BIr4Mg2Sc2 (I4/mmm), Sn_Mg center, site fraction 1/8 by vdW-DF (remark: doubtful: it includes the strain energy of another functional's geometry) → substitutional energy 1.5 eV
AlCu2Se4Zn (I-42m), Si_Al center, site fraction 1/4 by PET-MAD-S 1.6 (machine-learned potential) → substitutional energy 1.1 eV
Cu2LiSbSe4 (I-42m), Mg_Sb center, site fraction 1/4 by BLYP (remark: doubtful: it includes the strain energy of another functional's geometry) → substitutional energy -1.4 eV
La5Rh2Bi (Fmmm), Sb substituting for Bi, 1 in 4 by WC (remark: doubtful: it includes the strain energy of another functional's geometry) → substitutional energy -0.5 eV